DFT results

Within PBEsol on r2SCAN+rVV10 geometries, perovskite-structured BaZrO3 ((110) film at +2% biaxial strain, space group Ibam, pseudocubic axes a ≤ b) (remark: not checked against measurements) is found to have a mean Born dynamical charge of barium in the a direction of 2.73 e, a mean Born effective charge Z*bb of Ba of 2.73 e, a ⟨Z*cc⟩ of Ba of 2.74 e, a mean Born dynamical charge of zirconium in the a direction of 6.17 e, a mean Born effective charge Z*bb of Zr of 6.17 e and a ⟨Z*cc⟩ of Zr of 5.99 e. Within r2SCAN with semicore states, a Zn atom (bonded to 4 O at 1.93 to 2.10 Å) in amorphous In-Zn oxide (In:Zn = 1:1) (defect-free, quenched sample 1) (remark: such values missed their lab check; a learned potential made the glass) is found to have a C_Q(⁶⁷Zn) of 25.8 MHz. Within PBEsol ΔSCF on r2SCAN+rVV10 geometries, a surface N atom (bonded to Ta, and to 2 Si of the adsorbate; 1.3 Å above the adsorbate-free surface's top heavy atom) beside reacted trisilylamine (split into SiH2 (on N and Ta), 3 × H (on Ta) and H4NSi2 (on N and Ta)) on distorted form of the adsorbate-free c-TaN(100) surface (surface coverage 0.65 nm⁻²) (remark: its lab check passed, but had no case like this; the thin slab distorts; the surface is metastable, as it has a lower form; the slab is probably too thin, so it may be 0.4 eV off; other products may be lower) is found to have a N 1s core-level binding energy relative to EF (calibrated against one experimental peak) of 396.84 eV and a N 1s CLS relative to the substrate component of -1.80 eV. the aqueous cleavage of the Ga-O bond of Ga(OH)2(H2O)-OZn(OH)(H2O)2 (a cluster model of an oxide of In, Ga, Zn or Sn, such as IGZO or ITO) by HF with H3O⁺ (with 3 extra waters treated explicitly, 1 mol L⁻¹ preassembled etchant, metal first coordinates the incoming group) was studied in r2SCAN-D4/SMD//B3LYP-D4 (remark: this method missed its lab check; the change with temperature is unreliable; the metal has fewer neighbors than in many solids, so may react far more easily than its film; the metal may hold too few waters; ωB97M-V's barriers on metals are below measured ones; forms with a further bridge, which can be much lower, were left out), where its lg(k/s⁻¹) per bond from Eyring theory at 80 °C and c(preassociated etchant) = 1 mol/L equals 4.0. An O atom (bonded to 1 In, 2 Ga and 1 Zn; 3.15 Å from the defect) at an O vacancy (charge 0; the missing O was bonded to 1 In, 1 Ga and 2 Zn; nearest metals Zn at 1.5 Å, Ga at 2.0 Å, Zn at 2.3 Å, In at 2.9 Å and Ga at 3.3 Å) in glassy InGaZnO4 was studied in r²SCAN (remark: not checked against measurements; a learned potential made the glass; with the core hole its sign may differ), where its O 1s BE shift (initial state only) vs. mean O BE of the defect-free film equals 0.27 eV and its O 1s BE shift (initial state only, same atom, defective minus pristine) equals -0.18 eV. An O atom (bonded to 2 In, 1 Ga and 1 Zn; 3.57 Å from the defect) at an O vacancy holding one H (charge +1; as H on metal; the missing O was bonded to 2 In and 2 Zn; nearest metals In at 1.9 Å, Zn at 1.9 Å, In at 2.4 Å, Zn at 2.4 Å and Zn at 3.7 Å) in amorphous indium gallium zinc oxide with an atomic ratio of In:Ga:Zn = 2:1:3 was studied in HSE06 on r2SCAN geometries (remark: such values missed their lab check; a learned potential made the glass), where its ¹⁷O quadrupolar coupling constant C_Q equals -2.08 MHz. An In atom (bonded to 6 O; 3.09 Å from the defect) at interstitial H (charge -1; as H on metal; nearest metals In at 1.8 Å, In at 2.7 Å, In at 2.7 Å, In at 3.1 Å and In at 3.1 Å) in amorphous indium gallium zinc oxide with an atomic ratio of In:Ga:Zn = 10:1:1 was studied in r²SCAN (remark: such values missed their lab check, which had only other elements; a learned potential made the glass; usually not the lowest form at this charge), where its nuclear quadrupole interaction constant C_Q(¹¹⁵In) equals -225 MHz and its EFG tensor asymmetry equals 0.83. Within HSE06 on r2SCAN geometries, an O atom (bonded to 2 In and 1 Zn; to 2 In and 2 Zn without the defect; 2.13 Å from the defect) at an O vacancy (charge +2; the missing O was bonded to 1 In and 3 Zn; nearest metals In at 1.6 Å, Zn at 2.5 Å, Zn at 2.5 Å, Zn at 2.7 Å and Ga at 3.0 Å) in amorphous indium gallium zinc oxide with an atomic ratio of In:Ga:Zn = 1:1:4 (remark: such values missed their lab check; a learned potential made the glass; the sign means little, as η is near 1) is found to have a ¹⁷O quadrupolar coupling constant C_Q of 6.72 MHz. Within RPBE//rev-vdW-DF2, the surface reaction OH(ads) → H(ads) + O(ads) on Cu(111) is found to have an activation energy from the adsorbed reactant of 1.62 eV. Within LDA, Ruddlesden-Popper Sr3Ti2O7 with 1 Pb for Sr in 2 formula units (stress-free, space group P1, the ideal Ruddlesden-Popper cell's axes a ≤ b, single domain at 0 K and fixed strain) (remark: the same calculation in r2SCAN+rVV10 missed its lab check; the cell is polar, so this may be a frozen ferroelectric's response) is found to have an avg. static dielectric constant κ of 104, a zero-frequency relative permittivity along a of 158, a total (electronic + ionic) dielectric constant along b of 115 and a c-axis static dielectric constant of 40.1. Within r2SCAN ΔSCF on r2SCAN+rVV10 geometries, a surface F atom (bonded to Hf; level with the surface's top heavy atom) of amorphous HfO2 bearing 6.7 fluorine atoms per square nanometer (remark: its lab check passed, but had no case like this; one small patch, and a learned potential made the glass; the surface is metastable, as it has a lower form) is found to have an EB(F 1s) (E_vac = 0, calibrated to one experimental line) of 690.53 eV. Within r2SCAN+rVV10, hydroxylated wurtzite ZnO(0001), with 5.6 bridging OH per nm², after adsorbing 5.5 HF per nm² (1.08 nm² cell) (remark: a rebuilt layer, which a real surface needn't reach; the polar slab has an unscreened field) is found to have a mean Bader charge of added H bonded to 1 O of 0.65 e and a mean H-O bond length for added H bonded to 1 O of 0.989 Å. Within r2SCAN-D4//ωB97X-D3(BJ), gaseous SiMeF3 (name: trifluoro(methyl)silane) (remark: not checked against measurements) is found to have a vertical ionization potential of 12.64 eV and a first adiabatic ionization energy of 11.42 eV. Within rev-vdW-DF2, PF3 on Mo(110) with 6.8 preadsorbed O atoms per nm² (slab cell with a surface area of 1.75 nm²) is found to have a shortest P–Mo bond length between adsorbate and surface of 2.37 Å and a r_max(F–P), adsorbate-internal bonds of 1.59 Å. Within RPBE//rev-vdW-DF2, the reaction Ti(NH2)Cl3* → TiCl3* + NH2* on N/Ti-terminated TiN(100) is found to have an activation energy from the adsorbed reactant of 1.66 eV. The etch step (*Ge)(*Si)SiF2 → the surface without it + SiF2(g) (SiF2 leaving; once the site has reacted with 1 F2) on Si0.5Ge0.5(100)-2×1 capped with one F per dimer atom (Si site starting with two Si–F bonds (1.59, 1.59 Å), one Si–Si bond (2.34 Å) and one Si–Ge bond (2.38 Å), 1.22 nm² periodic cell) was studied in rev-vdW-DF2//r2SCAN+rVV10 (remark: r2SCAN+rVV10 missed its lab check on desorption; one random arrangement of the alloy), where its ΔE to the separated products equals 2.51 eV. Within r2SCAN+rVV10, the band of the bend of SiH bonded to three Si (4 modes per cell) at the reacting site before the step H* + H* → H2(g) (at the two atoms of one dimer (Si-H and Si-H)) on otherwise clean Si(001)-2×1 (2.4 nm² cell) is found to have a mean harmonic wavenumber weighted by IR intensity of 624 cm⁻¹ and an ω_harm (D in place of H) of 458 cm⁻¹. The reaction SiH2Cl2(g) → SiHCl2* + H* (dissociative adsorption) at the two atoms of one dimer (bare Si and bare Si) on clean Si(001)-2x1, one Sn in the nearest non-bonded like site of the top layer (in-plane supercell area 2.36 nm²) was studied in transition-state theory on rev-vdW-DF2//r2SCAN+rVV10 (remark: r2SCAN+rVV10 missed its lab check on barriers), where its log10(k/s⁻¹) from the adsorbed state at 800 °C equals 10.3 and its log10(k/s⁻¹) from the adsorbed state at 1000 °C equals 10.5. Within PBE0-D3(BJ)/SMD//B3LYP-D4 with no outer waters, the aqueous conversion of [Cu(SO3)(H2O)3] (square pyramidal, doublet, ligand bound by 2 O) to [Cu(SO3)(H2O)2] (square planar, doublet, ligand bound by 2 O) (balanced by liquid water; ligand, in any protonation state: sulfite) (remark: not checked against measurements) is found to have a standard Gibbs energy difference (products − reactants) at 25 °C of 3.8 kJ mol⁻¹. The reaction O-H* + (O)2Si(OEt)2* → (O)3Si(OEt)* + EtOH (later ligand exchange; following O-H* + Si(OEt)4 → O-Si(OEt)3* + EtOH and then O-H* + O-Si(OEt)3* → (O)2Si(OEt)2* + EtOH; the grafted Si is bonded to two O of the surface) on a-SiO2 surface, OH coverage 4.1 nm⁻² (in-plane supercell area 1.45 nm²) was studied in HSE06-D3(BJ)//r2SCAN+rVV10 (remark: r2SCAN+rVV10 missed its lab check on barriers; may be largely strain; one patch of a glass that a learned potential made), where its energy barrier equals 1.87 eV and its ΔE‡_rev (adsorbed products) equals 0.98 eV. Within rev-vdW-DF2, acac ligand loss from Al(acac)* to give Al* + acac* on Ru(10-15) (acac: acetylacetonate) (remark: this method missed its lab check; the barrier may be too low, as DFT didn't follow the whole path) is found to have an activation energy from the adsorbed reactant of 1.11 eV. a regular Si-O bond near the interface of amorphous SiO2 on amorphous InGaZnO4 (model 2) (0.8 Å into the amorphous SiO2 from interface 2, total charge 0, reaction: Si-O + H2O → Si-OH + H-O) was studied in HSE06 (remark: one path at one site in one model; an end point may not be fully relaxed; more than one step, with one saddle converged; not checked against measurements), where its transition-state energy relative to the isolated neutral site and gas-phase H2O equals 1.16 eV. one Pt atom on a free-standing trigonal-prismatic (1H) MoS2 monolayer lacking one S atom in the upper face and the S atom directly beneath it (adatom at its adsorption site, supercell with 79 sheet atoms) was studied in r2SCAN+rVV10, where its HOMO energy relative to the vacuum level on the atom's side equals -5.92 eV and its E_LUMO vs. vacuum level on the side with the atom equals -4.66 eV. A Ga atom (bonded to 4 O; 3.27 Å from the defect) at interstitial H (charge +1; as a hydroxyl; nearest metals Ga at 2.5 Å, In at 2.6 Å, Zn at 2.7 Å, Ga at 2.9 Å and Ga at 3.3 Å) in amorphous In-Ga-Zn oxide (In:Ga:Zn = 1:3:2) was studied in r²SCAN (remark: not checked against measurements; a learned potential made the glass; without the cell's charged background, about 0.2 eV higher per unit of positive charge; with the core hole its sign may differ), where its Ga 1s BE shift (initial state only) vs. mean Ga BE of the defect-free film equals -0.20 eV and its Ga 1s BE shift (initial state only, same atom, defective minus pristine) equals 0.05 eV.